DFT results

Task: estimate the r²SCAN result for half-Heusler SnAlLi (space group F$\bar{4}$3m, No. 216).
Answer: r2SCAN gap without the coupling 0.31 eV

Task: estimate the r²SCAN result for monoclinic Cu$_{3}$PSe$_{3}$S (space group Cm, No. 8).
Answer: r2SCAN gap without the coupling 0.43 eV

Q: What does r²SCAN give for Tl3NpO6 (space group Fm-3m)?
A: The r2SCAN gap without the coupling is 0.37 eV.

Task: estimate the r²SCAN result for monoclinic RbCs$_{2}$Ge$_{2}$Cl$_{7}$ (space group C2/m, No. 12).
Answer: r2SCAN gap without the coupling 2.13 eV

Task: estimate the r²SCAN result for trigonal TaRbTeO$_{6}$ (space group P$\bar{3}$1c, No. 163).
Answer: r2SCAN gap without the coupling 2.95 eV

Q: What does r²SCAN give for monoclinic Na$_{2}$Mo$_{2}$O$_{11}$Se$_{2}$ (space group C2/c, No. 15)?
A: The r2SCAN gap without the coupling is 2.92 eV.

Task: estimate the r²SCAN result for orthorhombic ordered K$_{0.25}$Na$_{0.5}$Li$_{0.25}$Br (space group Cmcm, No. 63).
Answer: r2SCAN gap without the coupling 5.05 eV

Task: estimate the r²SCAN result for C17H14BFN2O2 (space group P21).
Answer: r2SCAN gap without the coupling 2.07 eV